Simulation summary

Within N12, Zn substituting for Pd in PdNi3GeSi in P3m1 (1 in 6) is found to have a DOS within ~0.4 eV of EF of 0.478 states/eV per atom. A Hf dopant on a Sc site (next to 4 Cu, 7 Ga and 4 Sc) in Sc3Cu2Ga3 in Cmcm, No. 63 (substitution level 1/18) was studied in vdW-DF-cx, where its DOS within ~0.4 eV of EF equals 0.655 states/eV per atom.